gaseous Zr(NMe2)(OH)⁻, doublet, anion of: (dimethylamido)(hydroxo)zirconium; ωB97X-D3(BJ); d(Zr–N): 2.082 Å; d(Zr–O): 1.985 Å; N–Zr–O angle: 141 degrees
product complex of the gas-phase reaction Zr(N(CH3)2)4 + SiH3OH → Zr(N(CH3)2)3(OSiH3) + HN(CH3)2, singlet; second reactant: a molecular model of a lone silanol, in its smallest model; surface modeled: silica; ωB97X-D3(BJ); Zr–N distance (bond broken in the reaction): 2.51 Å; Mayer bond index of the Zr-N bond that the reaction cleaves: 0.27; H–O distance (bond broken in the reaction): 2.91 Å; Mayer bond index of the H-O bond that the reaction cleaves: 0.00; zirconium–oxygen distance for the bond that the reaction forms: 2.02 Å; Mayer bond order of the new Zr–O bond made by the reaction: 0.79